Simulation summary

ordered Ta0.5Nb0.5N (space group Pc) by LDA (VWN) (remark: doubtful: it includes the strain energy of another functional's geometry) → energy of mixing from NbN and TaN in the I41md structure -2.651 meV/atom